Zn₄InGaO₇ (P6₃/mmc), under biaxial strain of -2.4% in the (0001) plane by DFT-r2SCAN → strain perpendicular to the (0001) plane 2.087 %
Fe₅Ni (P4/mmm) by MEAM (force field) (remark: not the ground state; doubtful: it relaxed to a cell whose proportions differ from the given one's by over 8%) → lowest zone-center optical phonon frequency (negative if imaginary) 94.39 cm-1
ScAuOSe (Cmme) by rMS-RPBEl (remark: doubtful: it includes the strain energy of another functional's geometry) → formation energy -1.6 eV per atom
Hf3VC4 (Pmmm) by r2SCAN-L (remark: doubtful: it includes the strain energy of another functional's geometry) → formation energy -0.9 eV per atom